When an O atom (bonded to 3 Ga at 1.80 to 2.13 Å) in non-crystalline Ga2O3 (sample 8, generated by quenching, no defect introduced) is calculated with HSE06 on r2SCAN geometries (remark: such values missed their lab check; a learned potential made the glass; the sign means little, as η is near 1), the ¹⁷O C_Q is 5.34 MHz.

We ran r2SCAN on an O atom (bonded to 3 In and 1 Zn at 2.04 to 2.21 Å) in non-crystalline In–Ga–Zn oxide with [In]:[Ga]:[Zn] = 5:1:3 (sample 6, generated by quenching, no defect introduced) (remark: such values missed their lab check; a learned potential made the glass) and found that its ¹⁷O C_Q is 1.86 MHz and its asymmetry parameter η of the electric field gradient tensor is 0.39.

When an O atom (bonded to 3 In and 1 Zn; 3.26 Å from the defect) at interstitial H (charge +1; as a hydroxyl; nearest metals In at 2.7 Å, In at 2.8 Å, Zn at 2.9 Å, Zn at 2.9 Å and Ga at 3.1 Å) in non-crystalline In–Ga–Zn oxide with [In]:[Ga]:[Zn] = 1:1:2 is calculated with r2SCAN (remark: such values missed their lab check; a learned potential made the glass), the ¹⁷O C_Q is 2.74 MHz and the asymmetry parameter η of the electric field gradient tensor is 0.44.

We ran HSE06 on r2SCAN geometries on an O atom (bonded to 1 In and 2 Ga; to 1 In and 3 Ga without the defect; 2.11 Å from the defect) at an O vacancy (charge 0; the missing O was bonded to 3 Ga; nearest metals Ga at 1.6 Å, Ga at 2.0 Å, Ga at 2.1 Å, In at 3.3 Å and Ga at 3.4 Å) in indium gallium oxide (amorphous, 1 In per 2 Ga) (remark: such values missed their lab check; a learned potential made the glass; includes a lasting rearrangement of the glass) and found that its ¹⁷O C_Q is 2.63 MHz.

We ran LAK on r2SCAN geometries on an O atom (bonded to 1 In and 3 Zn; 2.64 Å from the defect) at an O vacancy with one H 2.9 Å away (charge -1; as H on metal; the missing O was bonded to 1 In and 3 Zn; the metals nearest to the vacant site are Zn at 1.5 Å, Zn at 1.6 Å, Zn at 1.9 Å, In at 2.7 Å and In at 2.9 Å) in indium zinc oxide (amorphous, 1 In per 2 Zn) (remark: such values missed their lab check; a learned potential made the glass; metals trap two of the electrons, and in HSE06 such forms are almost never as stable as charge +1) and found that its ¹⁷O C_Q is 2.99 MHz.

When an O atom (bonded to 3 In and 1 Zn at 2.00 to 2.27 Å) in non-crystalline In–Ga–Zn oxide with [In]:[Ga]:[Zn] = 2:1:3 (sample 3, generated by quenching, no defect introduced) is calculated with r2SCAN (remark: such values missed their lab check; a learned potential made the glass), the ¹⁷O C_Q is 4.22 MHz and the asymmetry parameter η of the electric field gradient tensor is 0.64.

We ran LAK on r2SCAN geometries on an O atom (bonded to 3 In and 1 Zn; 3.98 Å from the defect) at interstitial H (charge +1; as a hydroxyl; nearest metals Zn at 2.5 Å, Zn at 2.5 Å, In at 2.7 Å, In at 3.0 Å and In at 3.0 Å) in indium zinc oxide (amorphous, 1 In per 1 Zn) (remark: such values missed their lab check; a learned potential made the glass; the sign means little, as η is near 1) and found that its ¹⁷O C_Q is -1.05 MHz.

When an O atom (bonded to 2 Ga and 1 Zn; 2.99 Å from the defect) at an O vacancy (charge +2; the missing O was bonded to 3 Ga; nearest metals Ga at 2.0 Å, Ga at 2.2 Å, Ga at 2.2 Å, Ga at 3.1 Å and Ga at 3.6 Å) in gallium zinc oxide (amorphous, 5 Ga per 1 Zn) is calculated with r2SCAN (remark: such values missed their lab check; a learned potential made the glass), the ¹⁷O C_Q is 5.35 MHz and the asymmetry parameter η of the electric field gradient tensor is 0.46.